We ran DFT-PBEsol on Fe2ZnAl (space group I4/mmm) (spins ferromagnetic) and found that its net magnetic moment μ is 0.96 μB/atom.
We ran PBEsol+SOC on LaCrC<sub>2</sub> (lanthanum chromium carbide) (space group Amm2) and found that its net magnetic moment μ is 0.31 μB/atom.
We ran DFT-PBEsol on intermetallic Ti<sub>3</sub>Co<sub>5</sub>Al<sub>2</sub> (space group P4/mmm) and found that its net magnetic moment μ is 0.20 μB/atom.
When unstrained Fe2O3 (γ (cubic, spinel type), Fd-3m) is measured, the saturation moment per atom is 0.478 μB (at saturation). When post-perovskite Fe2O3 (space group Cmcm) (+2.4% biaxial strain in the (010) plane, other dimensions held) is calculated with DFT-r2SCAN, the net magnetic moment μ is 2.00 μB/atom.